DFT results

Sr2SiF8 (C2/m), (001) surface, 8.7 Å film; sX-LDA; electron affinity: 0.79 eV